Computed values

At the a mean-field microkinetic model on RPBE//rev-vdW-DF2 (worse than guessing on published processes) level, thermal ALD of Mo on Mo(110) from MoO2(acac)2, then O2, then H2 (doses: 10 Pa for 2 s then 100 Pa for 10 s then 100 Pa for 10 s, with 5 s purges, acac: acetylacetonate) (remark: this model missed its lab check; the model has no sink for the precursor's carbon, so any that stays limits growth; saturation is unsure, as dense layers rebuild the surface; no growth of Mo, with solid Mo4O11 favoured; that may be false, as this functional puts deposition too far uphill) shows a net growth per cycle (GPC) of Mo at 100 °C of 0.00 atoms/nm², a net growth per cycle (GPC) of Mo at 200 °C of 0.00 atoms/nm² and a net growth per cycle (GPC) of Mo at 300 °C of 0.00 atoms/nm².
According to a mean-field microkinetic model on optB88-vdW//rev-vdW-DF2 (worse than guessing on published processes), thermal ALD of MoSi2 on the Si-terminated (112) face of MoSi2 in its tetragonal structure (Mo(C6H6)2 pulse then Si2H6 pulse) (doses: 10 Pa for 2 s then 100 Pa for 10 s, with 5 s purges) (remark: this model missed its lab check; the model has no sink for the precursor's carbon, so any that stays limits growth; saturation is unsure, as dense layers rebuild the surface; self-limited growth) has a net growth per cycle (GPC) of Mo at 400 °C of 2.6 atoms/nm² and a net growth per cycle (GPC) of Si at 400 °C of 5.2 atoms/nm².
At the a mean-field microkinetic model on RPBE//rev-vdW-DF2 (worse than guessing on published processes) level, thermal ALD of Mo3Si on Si-terminated Mo3Si(110) from MoO2Cl2, then SiHCl3, then H2 (doses: 10 Pa for 2 s then 100 Pa for 10 s then 100 Pa for 10 s, with 5 s purges) (remark: this model missed its lab check; some by-products' volatility is assumed; saturation is unsure, as dense layers rebuild the surface; no growth of Mo3Si, with solid SiO2 favoured; that may be false, as this functional puts deposition too far uphill; not yet steady) shows a net growth per cycle (GPC) of Mo at 100 °C of 0.00 atoms/nm² and a net growth per cycle (GPC) of Si at 100 °C of 0.011 atoms/nm².